Calculated properties

formula & space group & system & theory & remark & result \\
\hline
α-cristobalite SiO2(101) with 4.9 single silanols per nm² & - & reaction O-SiH2(NHtBu)* + MeOH → O-SiH2(OMe)* + tBuNH2 (co-reactant's ligand exchange; following O-H* + SiH2(NHtBu)2 → O-SiH2(NHtBu)* + tBuNH2; the grafted Si is bonded to one O of the surface), 1.63 nm² cell & RPBE//r2SCAN+rVV10 & not checked against measurements; the by-product is still bonded & relative energy of the adsorbed product state before desorption (separated reactants = 0) 0.35 eV; energy of desorption of the volatile reaction product -0.83 eV \\
antipolar Pbca ZrO$_{2}$ co-doped with 12.5% Y and 6.25% Ge on the cation sublattice and charge-compensated by 3.12% vacancies on the O sublattice & - & stress-free, Zr$_{26}$Y$_{4}$Ge$_{2}$O$_{62}$ SQS supercell, one configuration & DFT-LDA & not checked against measurements & shortest cell edge in the pseudocubic setting 5.039 Å; pseudocubic lattice parameter b$_{pc}$, with a$_{pc}$ ≤ b$_{pc}$ ≤ c$_{pc}$ 5.063 Å; longest cell edge in the pseudocubic setting 5.197 Å \\
a-In-Zn-O (cation ratio In:Zn = 1:5) & - & Zn atom (bonded to 5 O at 1.99 to 2.16 Å), defect-free, melt-quenched sample 5 & r2SCAN meta-GGA & such values missed their lab check; a learned potential made the glass; the sign means little, as η is near 1 & ⁶⁷Zn quadrupolar coupling constant C_Q 11.3 MHz; asymmetry η$_{Q}$ of the quadrupole coupling tensor 0.98 \\
gaseous Y(NH2)(NMe2)2 & - & name: amidobis(dimethylamido)yttrium & binary-encounter-Bethe (BEB) theory on Hartree-Fock orbitals with an ωB97M-V threshold & not checked against measurements & maximum of the total ionization cross section σ$_{ion}$(E) for electron collisions 23.0 Å²; electron kinetic energy at the ionisation cross-section peak (E$_{peak}$) 75 eV \\
amorphous phase of In-Ga-Zn-O with 2:1:2 cation stoichiometry & - & O atom (of a hydroxyl; neighbours In at 2.10 Å (which has 5 O), In at 2.20 Å (6 O); H at 1.008 Å; 1.01 Å from the defect) at interstitial H (charge +1; as a hydroxyl; nearest metals Zn at 2.5 Å, In at 2.6 Å, In at 2.7 Å, Zn at 2.9 Å and In at 3.1 Å) & LAK with a full core hole on r2SCAN geometries & such values missed their lab check; a learned potential made the glass & O K-edge XANES onset shift (same atom, with defect minus without) 1.50 eV; O K-edge XANES centroid shift (same atom, with defect minus without) 1.20 eV \\
hydroxylated monoclinic ZrO2(-111), with 4.5 bridging OH per nm² & - & C atom (bonded to 2 H, C and Ga; C-C 1.53 Å, C-Ga 1.98 Å; one of 2 alike) of intact adsorbed GaEt3, coverage 0.75 per nm² & HSE06 ΔSCF on r2SCAN+rVV10 geometries & not checked against measurements; a bond of the surface opens & ΔBE(C 1s) relative to C bonded to 2 H, C and Ga in gaseous GaEt3 -1.49 eV \\
reaction RuO(cymene)* → Ru(cymene)* + O* on Ru(10-15) precovered with 8.9 O per nm² & - & 1.69 nm² cell, cymene: p-cymene & harmonic transition-state theory on RPBE//rev-vdW-DF2 & the layer rearranges into a lower form than its reference; the layer has a lower arrangement that the search missed; the search may have missed a lower arrangement of the layer & base-10 logarithm of the per-site reverse rate constant in s⁻¹ at 300 °C and unit coverages 6.8 \\
aqueous Zr-O scission with HF as the etching species (Zr(OH)$_{3}$-OZr(OH)$_{3}$ cluster for ZrO$_{2}$) & - & explicit solvation by 4 extra H2O, etchant conc. 1 M, alternate mechanism to the lowest found, via initial addition of the new ligand to the metal & r2SCAN-D4/SMD//B3LYP-D4 & this method missed its lab check; the metal has fewer neighbors than in many solids, so may react far more easily than its film; the metal may hold too few waters; ωB97M-V's barriers on metals are below measured ones; forms with a further bridge, which can be much lower, were left out & overall free-energy barrier ΔG‡ (25 °C, largest climb from the reactants or any earlier minimum) 46.6 kJ mol⁻¹ \\
amorphous phase of La$_{2}$Si$_{2}$O$_{7}$ & - & reaction Si-O + NH3 → Si-NH2 + H-O of one molecule with one Si-O bond, attack on Si with 4 O ligands, at one bond of length 1.62 Å selected for a low TS, leaving O attached to 1 Si and 2 La at 85° and 125° relative to the bond & transition-state theory on r2SCAN+rVV10 & not checked against measurements; a learned potential made the glass; other bonds change too; the search is unsure in glasses with a metal; the highest of 3 saddles; a higher saddle may lie on the way; no tunnelling or back reaction & base-10 logarithm of the per-bond reaction rate in s⁻¹ under equilibrium with the gas phase (p = 1 bar, T = 400 °C) 1.2; base-10 logarithm of the per-bond reaction rate in s⁻¹ under equilibrium with the gas phase (p = 1 bar, T = 900 °C) 3.2 \\
rutile TiO$_{2}$ & P4$_{2}$/mnm & nickel on the titanium site, net spin moment: 2 μB for charge +2, 1 μB for charge +1 & HISS & the same atoms are lower as another defect; the spin is unsure; one charge is never the lowest (negative U); depends on the cell's size; the host also self-traps holes; such barriers missed their lab check, and real ones can be far lower & classical h⁺ capture barrier (CCD curve crossing, q$_{initial}$ = +1) 0.03 eV; Marcus hole-capture barrier, q = +1 0.02 eV \\
CoAl intermetallic & Pm$\bar{3}$m & tensile loading in the [221] direction, uniaxial stress state & DFT (PBEsol) & - & true stress σ at a tensile strain of 15% 28.5 GPa \\
interstitial H in amorphous In-Zn-O with an In/Zn atomic ratio of 1/1 & - & 162-atom cell, configuration 4 & r2SCAN + transition-state theory & a learned potential made the glass; the activation energy is too high, to judge by measurements; corrected for the glass's own relaxation & lg(D$_{0}$ / cm² s⁻¹), charge state +1, Arrhenius fit over 100–400 °C -2.2 \\
amorphous Si$_{2}$N$_{2}$O with NH$_{2}$, OH and NH surface densities of 1.7, 3.4 and 3.4 nm⁻², respectively & - & etch step (*NH)(*O)SiF2 + HF(g) → (*NH)SiF3 + *OH (HF breaking the Si-O back bond, with a neighbouring group of the surface as the proton's relay; once the site has reacted with 1 HF), at the Si coordinated before reaction to two F (1.58, 1.60 Å), one O (1.62 Å) and one N (1.68 Å), the 1.62 Å bond breaking, 1.18 nm² cell & HSE06-D3(BJ)//r2SCAN+rVV10 & not checked against measurements; its edge-sharing tetrahedra may be unusually reactive; one patch of a glass that a learned potential made; one site of one small amorphous model; the surface is metastable, as it has a lower form & E$_{rxn}$ (product minus isolated reactants) -0.02 eV \\
an O vacancy near the interface of orthorhombic HfO2(100) on amorphous SiO2 & - & 5.7 Å into the orthorhombic HfO2 from interface 2, at a site bonded to 3 Hf & HISS & one site in one model; a nearby site is lower; a lower state of another sort isn't counted; the same calculation in HSE06 missed its lab check & U_eff (q = +1) 0.47 eV \\
cadmium sulfide CdS & P6$_{3}$mc & B4 structure & RPBE & - & a 4.254 Å; c 6.921 Å \\
B on Si's site near the interface of SiO2 on Si(001) (model 2) & - & 8.0 Å into the Si from interface 1 & HSE06 hybrid DFT & one site in one model; shallow levels aren't counted & equilibrium charge state for any Fermi level position in the Si gap -1 e \\